Computed values

formula, space group, method, D(E) averaged from about 0.4 eV below to about 0.4 eV above E_F [states/eV per atom]
N2 Ta1 W1, "Imm2, No. 44", DFT (LDA), 0.351